First-principles data

adsorbed HfCl₄ on bare Rh(111), intact molecule, surface coverage 1.01 nm^-2 / rev-vdW-DF2 (remark: the same calculation in r2SCAN+rVV10 missed its lab check) / adsorption energy (negative if bound): -2.19 eV
MoCl₄* on C₂H₅-precovered Mo(110), 3.6 C₂H₅ nm⁻², surface cell area 1.12 nm² / optB88-vdW//rev-vdW-DF2 (remark: the same calculation in rev-vdW-DF2 missed its lab check on clean surfaces; it may split as it lands) / adsorption energy (negative if bound): -4.64 eV
HfCl₄ on Si(100)-(2×1) with each dimer atom capped by a single Cl, intact molecule, surface coverage 0.85 nm^-2 / r²SCAN+rVV10 (remark: not checked against measurements) / adsorption energy (negative if bound): -0.34 eV
AlH2(N(CH3)2) adsorbed on Al-terminated Al3Ta(110) / rev-vdW-DF2 (remark: this method missed its lab check) / adsorption energy (negative if bound): -2.46 eV / formation energy (against Al(s), CH4(g), NH3(g) and H2(g)): -0.09 eV